Computed values

## Hg3CdS4 (Amm2)
r2SCAN results
average nearest-neighbor distance around Cd (CN = 4): 2.556 Å

## CdZn3Ge4N8 (P1)
HSE06 results
average nearest-neighbor distance around Cd (CN = 4): 2.215 Å

## CdZnHg6Te8 (P1)
r2SCAN results
average nearest-neighbor distance around Cd (CN = 4): 2.839 Å

## Ga2In2CdZnSe4Te4 (C2)
HSE06 results
average nearest-neighbor distance around Cd (CN = 4): 2.741 Å
average nearest-neighbor distance around Zn (CN = 4): 2.601 Å